substitutional Cu on the Ti site in amorphous TiB2, averaged over sites
functional: RPBE on r2SCAN geometries
remark: not checked against measurements; a learned potential made the glass; sites were chosen for an easy hop of the host's atom
Em into a neighbouring V_Ti: 0.47 eV

substitutional W on the Ti site in amorphous Ti47N33O20, averaged over sites
functional: r²SCAN
remark: not checked against measurements; a learned potential made the glass; the electronic state varies in some hops; sites were chosen for an easy hop of the host's atom
Em into a neighbouring V_Ti: 1.51 eV
vacancy-assisted diffusion activation energy measured from the Ti self-diffusion value (difference of migration barriers, less the binding to the vacancy): 0.91 eV